Calculated properties

When TiSeTe (P-3m1) (on the lattice of HfSeTe) is calculated with rVV10 (remark: doubtful), the average DOS within approximately ±0.2 eV of the Fermi level is 0.610 states/eV per atom.